DFT results

compound  symmetry  case  method  result
Ge2 Pd4 Sc3 Si2  Immm  -  r²SCAN  absorptive part of the interband relative permittivity at 3 eV 14; absorptive part of the interband relative permittivity at 5 eV 8.4
C14H28N2O6  P-1  -  r2SCAN+rVV10  EFG tensor eigenvalue V_zz for N -3.51 ×10²¹ V/m²; EFG asymmetry (N) 0.85; unsigned quadrupole coupling constant (QCC) of N 1.74 MHz; highest nuclear quadrupole resonance frequency of nitrogen 1.67 MHz
B2 O6 Sr1 Th1  R-3  -  r²SCAN  nearest-neighbour B–O distance 1.38 Å; nearest-neighbour Th–O distance 2.33 Å; nearest-neighbour Sr–O distance 2.55 Å
Ba8Sn2Bi  C2/m  -  r²SCAN  nearest-neighbour Ba–Bi distance 3.53 Å; nearest-neighbour Ba–Sn distance 3.58 Å
Tl6TaVS8  P-43m  -  HSE06  computed SOC-corrected band gap 2.60 eV
Rh13 Ru3  Amm2  99Ru Mössbauer effect  r²SCAN  mean isomer shift δ with respect to metallic ruthenium -0.05 mm/s
NbNi15Al4  P4/mmm  -  r²SCAN  magnetic polarization J 0.14 T; spin polarization ratio at the Fermi level -64 %
Ni1 Ru6 Ta5  Immm  -  r²SCAN  bulk elastic modulus 259 GPa
Ba1 Ga2  Imma  -  r²SCAN  optical reflectivity R at 450 nm 61 %; optical reflectivity R at 550 nm 59 %; optical reflectivity R at 633 nm 58 %; optical reflectivity R at 650 nm 57 %
CeReB4  Pbam  -  r²SCAN  plasma energy ħω_p 2.06 eV; root mean square (RMS) electron velocity on the Fermi surface 2.29 ×10⁵ m/s; bulk resistivity × electron mean free path 28.9 ×10⁻¹⁶ Ω m²; min. plasma freq. 2.01 eV; largest principal plasma frequency 2.11 eV; ρ × λ (best axis) 26.7 ×10⁻¹⁶ Ω m²
Ir5Sn7  I4mm  -  r²SCAN  ΔE_f -0.27 eV per atom
Cu4 Pd1 Zn1  C2/m  -  r²SCAN  absorptive part of the interband relative permittivity at 3 eV 7.9; absorptive part of the interband relative permittivity at 5 eV 6.8
As2 Ca2 Mg2 O1  I4/mmm  -  r²SCAN  EFG tensor eigenvalue V_zz for O -1.66 ×10²¹ V/m²; EFG asymmetry (O) 0.00; unsigned quadrupole coupling constant (QCC) of O 1.03 MHz; highest nuclear quadrupole resonance frequency of oxygen 0.309 MHz
Cr1 F1 Li2 O2  P-3m1  -  r2SCAN+U shifted to the HSE06 gap  n_o(589 nm) 1.90; index of refraction for c-polarized light (589 nm) 1.78
S5 Sb2 Sr2  P21/c  -  r2SCAN+rVV10  computed E_g^dir (with SOC) 2.18 eV
η-Ti3N2  R-3m  -  r²SCAN  ρλ along the worst axis 24.1 ×10⁻¹⁶ Ω m²